Calculations on BHI2(a) → BHI(a) + I(a) on the Mo(111) facet with harmonic transition-state theory on optB88-vdW//rev-vdW-DF2 (remark: the same calculation in rev-vdW-DF2 missed its lab check on barriers; the saddle is mainly another motion than the bond's breaking; a reactant or product has no intact minimum; further bonds break past the saddle) yield a decadic logarithm of the forward rate coefficient in s⁻¹ at 200 °C of 12.2, a decadic logarithm of the forward rate coefficient in s⁻¹ at 300 °C of 12.2, a decadic logarithm of the forward rate coefficient in s⁻¹ at 400 °C of 12.3 and a log10 of the reaction probability per incident gas molecule at 300 °C of 0.0.
Calculations on the reaction Al(N(CH3)2)2(Me-amd)* → Al(N(CH3)2)2* + Me-amd* on Al-terminated Ni2Al3(10-11) (Me-amd: N,N'-dimethylacetamidinate) with harmonic transition-state theory on RPBE//rev-vdW-DF2 (remark: the barrier may be far too high, as the path may not begin at the reactant's lowest pose; no saddle, as the path falls straight to the products) yield a decadic logarithm of the forward rate coefficient in s⁻¹ at 200 °C of 13.0, a decadic logarithm of the forward rate coefficient in s⁻¹ at 300 °C of 13.1, a decadic logarithm of the forward rate coefficient in s⁻¹ at 400 °C of 13.1, a log10 of the backward rate constant in site⁻¹ s⁻¹ at 300 °C and unit coverages of 3.8 and a log10 of the reaction probability per incident gas molecule at 300 °C of -3.7.
Calculations on the reaction AlH(EtCp)* → AlH* + (EtCp)* on Al/Ru-terminated RuAl(110) with harmonic transition-state theory on rev-vdW-DF2 (remark: this method missed its lab check on barriers; an adsorbate's ring lies on the surface, and has nearly left its metal) yield a decadic logarithm of the forward rate coefficient in s⁻¹ at 200 °C of 8.1, a decadic logarithm of the forward rate coefficient in s⁻¹ at 300 °C of 9.2 and a decadic logarithm of the forward rate coefficient in s⁻¹ at 400 °C of 10.0.
Calculations on CH3CH(CH3)OH* → CH3C(CH3)OH* + H* on Ru(0001) precovered with 9.8 CO/nm² (surface cell area 1.02 nm²) with harmonic transition-state theory on rev-vdW-DF2 (remark: this method missed its lab check on clean surfaces' barriers; the barrier may be too high, as the path starts above the reactants' lowest state; the barrier may be too low, as DFT didn't follow the whole path; may be too fast, as any rise to the separated fragments isn't counted) yield a decadic logarithm of the forward rate coefficient in s⁻¹ at 200 °C of 2.6, a decadic logarithm of the forward rate coefficient in s⁻¹ at 300 °C of 4.3 and a decadic logarithm of the forward rate coefficient in s⁻¹ at 400 °C of 5.6.
Calculations on the reaction SiCl(CH3)3* → SiCl(CH3)2* + CH3* on Cu(111) with harmonic transition-state theory on rev-vdW-DF2 (remark: this method missed its lab check on barriers; a lower path, on which other bonds change too, may exist; only an estimate, as no saddle converged) yield a decadic logarithm of the forward rate coefficient in s⁻¹ at 200 °C of -3.8, a decadic logarithm of the forward rate coefficient in s⁻¹ at 300 °C of -1.2, a decadic logarithm of the forward rate coefficient in s⁻¹ at 400 °C of 0.7, a log10 of the backward rate constant in site⁻¹ s⁻¹ at 300 °C and unit coverages of 3.6 and a log10 of the reaction probability per incident gas molecule at 300 °C of -13.3.
Calculations on the reaction Ni(tmeda)Cl2* → Ni(tmeda)Cl* + Cl* on Ni/Si-terminated NiSi(111) precovered with 2.6 N(CH3)2 per nm² (1.54 nm² cell, tmeda: tetramethylethylenediamine) with harmonic transition-state theory on optB88-vdW//rev-vdW-DF2 (remark: the same calculation in rev-vdW-DF2 missed its lab check on clean surfaces' barriers; an adsorbed state may be short-lived; the barrier may be too high, as the path starts above the reactants' lowest state; may be too fast, as any rise to the separated fragments isn't counted) yield a decadic logarithm of the forward rate coefficient in s⁻¹ at 200 °C of 6.6, a decadic logarithm of the forward rate coefficient in s⁻¹ at 300 °C of 7.7 and a decadic logarithm of the forward rate coefficient in s⁻¹ at 400 °C of 8.4.
Calculations on the reaction H2O* + O* → 2 OH* on Al/Cu-terminated θ-CuAl2(101) with harmonic transition-state theory on RPBE//rev-vdW-DF2 yield a log10 of the forward rate constant in site⁻¹ s⁻¹ at 200 °C and unit coverages of 10.3, a log10 of the forward rate constant in site⁻¹ s⁻¹ at 300 °C and unit coverages of 10.6, a log10 of the forward rate constant in site⁻¹ s⁻¹ at 400 °C and unit coverages of 10.8 and a log10 of the backward rate constant in site⁻¹ s⁻¹ at 300 °C and unit coverages of 6.4.
Calculations on the reaction HCOOH* + Br* → HCOO* + HBr* on W(110) with harmonic transition-state theory on optB88-vdW//rev-vdW-DF2 (remark: the same calculation in rev-vdW-DF2 missed its lab check on barriers) yield a log10 of the forward rate constant in site⁻¹ s⁻¹ at 200 °C and unit coverages of -0.4, a log10 of the forward rate constant in site⁻¹ s⁻¹ at 300 °C and unit coverages of 2.1, a log10 of the forward rate constant in site⁻¹ s⁻¹ at 400 °C and unit coverages of 3.9 and a log10 of the backward rate constant in site⁻¹ s⁻¹ at 300 °C and unit coverages of 12.0.
With harmonic transition-state theory on r²SCAN+rVV10//rev-vdW-DF2, we obtain for the elementary step MoNBr2* + H* → MoNBr* + HBr* on β-Mo2N(001) with mixed Mo/N termination (remark: the same calculation in rev-vdW-DF2 missed its lab check on barriers; no saddle, and the path may rise further) a log10 of the forward rate constant in site⁻¹ s⁻¹ at 200 °C and unit coverages of -13.7, a log10 of the forward rate constant in site⁻¹ s⁻¹ at 300 °C and unit coverages of -8.9, a log10 of the forward rate constant in site⁻¹ s⁻¹ at 400 °C and unit coverages of -5.5 and a log10 of the backward rate constant in site⁻¹ s⁻¹ at 300 °C and unit coverages of 7.0.
Calculations on the reaction CH2OH* → CHOH* + H* on Rh(100) with harmonic transition-state theory on rev-vdW-DF2 (remark: this method missed its lab check on barriers) yield a decadic logarithm of the forward rate coefficient in s⁻¹ at 200 °C of 11.9, a decadic logarithm of the forward rate coefficient in s⁻¹ at 300 °C of 12.1, a decadic logarithm of the forward rate coefficient in s⁻¹ at 400 °C of 12.3 and a log10 of the backward rate constant in site⁻¹ s⁻¹ at 300 °C and unit coverages of 7.3.
Calculations on N2H4* → 2 NH2* on Pt(111) with harmonic transition-state theory on optB88-vdW//rev-vdW-DF2 (remark: the same calculation in rev-vdW-DF2 missed its lab check on barriers; only an estimate, as no saddle converged) yield a decadic logarithm of the forward rate coefficient in s⁻¹ at 200 °C of 6.9, a decadic logarithm of the forward rate coefficient in s⁻¹ at 300 °C of 7.8, a decadic logarithm of the forward rate coefficient in s⁻¹ at 400 °C of 8.5, a log10 of the backward rate constant in site⁻¹ s⁻¹ at 300 °C and unit coverages of 3.1 and a log10 of the reaction probability per incident gas molecule at 300 °C of 0.0.
Calculations on the reaction H2O* → OH* + H* on Ir(211) precovered with 1.6 (EtCp) per nm² (1.82 nm² cell) with harmonic transition-state theory on rev-vdW-DF2 (remark: this method missed its lab check on clean surfaces' barriers) yield a decadic logarithm of the forward rate coefficient in s⁻¹ at 200 °C of 9.0, a decadic logarithm of the forward rate coefficient in s⁻¹ at 300 °C of 9.7, a decadic logarithm of the forward rate coefficient in s⁻¹ at 400 °C of 10.1 and a log10 of the backward rate constant in site⁻¹ s⁻¹ at 300 °C and unit coverages of 3.0.
With harmonic transition-state theory on rev-vdW-DF2, we obtain for Ni(CH2CHCH2)* → Ni* + CH2CHCH2* on the Ni(111) surface (remark: this method missed its lab check on barriers) a decadic logarithm of the forward rate coefficient in s⁻¹ at 200 °C of 7.8, a decadic logarithm of the forward rate coefficient in s⁻¹ at 300 °C of 8.5, a decadic logarithm of the forward rate coefficient in s⁻¹ at 400 °C of 9.0 and a log10 of the backward rate constant in site⁻¹ s⁻¹ at 300 °C and unit coverages of 9.8.
With harmonic transition-state theory on r²SCAN+rVV10//rev-vdW-DF2, we obtain for the reaction AlH(EtCp)* → AlH* + (EtCp)* on Al/Ir-terminated IrAl(110) (remark: the same calculation in rev-vdW-DF2 missed its lab check on barriers; an adsorbate's ring lies on the surface, and has nearly left its metal) a decadic logarithm of the forward rate coefficient in s⁻¹ at 200 °C of 8.1, a decadic logarithm of the forward rate coefficient in s⁻¹ at 300 °C of 9.1 and a decadic logarithm of the forward rate coefficient in s⁻¹ at 400 °C of 9.7.
With harmonic transition-state theory on RPBE//rev-vdW-DF2, we obtain for the reaction Al(CH3)2Cl* → Al(CH3)Cl* + CH3* on Al-terminated γ-TiAl(110) precovered with 17.5 F per nm² (surface cell area 1.37 nm²) (remark: the surface itself rearranges; the layer has a lower arrangement that the search missed; the barrier may be too high, as the path starts above the reactants' lowest state; the search may have missed a lower arrangement of the layer; may include a further rebuilding of the surface; DFT didn't follow the whole path; may be too fast, as any rise to the separated fragments isn't counted) a decadic logarithm of the forward rate coefficient in s⁻¹ at 200 °C of 0.1, a decadic logarithm of the forward rate coefficient in s⁻¹ at 300 °C of 2.3 and a decadic logarithm of the forward rate coefficient in s⁻¹ at 400 °C of 3.9.
Calculations on the fragmentation of surface-bound Ti(C6H6)2 into surface-bound Ti(C6H6) and C6H6 on the Si-terminated (021) plane of C49-type TiSi2 (a shortest, b longest) with harmonic transition-state theory on rev-vdW-DF2 (remark: this method missed its lab check on barriers; the path may rise further; only an estimate, as no saddle converged) yield a decadic logarithm of the forward rate coefficient in s⁻¹ at 200 °C of 10.3, a decadic logarithm of the forward rate coefficient in s⁻¹ at 300 °C of 10.7, a decadic logarithm of the forward rate coefficient in s⁻¹ at 400 °C of 10.9, a log10 of the backward rate constant in site⁻¹ s⁻¹ at 300 °C and unit coverages of -8.2 and a log10 of the reaction probability per incident gas molecule at 300 °C of -0.1.